{"compound": "ordered CaIn0.5Ga0.5N", "space_group": "P4mm", "system": "Y atom occupying a Ca lattice site (Y_Ca) (site 1 of 2), substituted fraction x = 1/8", "method": "HSE", "remark": "doubtful", "density of electronic states g(E) within roughly 0.4 eV on either side of the Fermi level [states/eV per atom]": 0.082}
{"compound": "BaMgAuAg (11-20) surface", "space_group": "R3m", "system": "9.5 Å thick layer", "method": "optB86b-vdW", "WF [eV]": 3.3}
{"compound": "ordered MgPbSe1.5Te0.5", "space_group": "P1", "method": "HSE", "a [Å]": 4.167, "lattice parameter b [Å]": 7.233, "c lattice constant [Å]": 7.564, "density [g/cc]": 6.386, "mean nearest-neighbour distance [Å]": 2.793, "shortest interatomic contact [Å]": 2.655}
{"compound": "BaCa3Pd (10-10) surface", "space_group": "P6_3/mmc", "system": "21.1 Å thick layer", "method": "optB88-vdW", "remark": "doubtful", "density of electronic states g(E) within roughly 0.2 eV on either side of the Fermi level [states/eV per atom]": 0.842}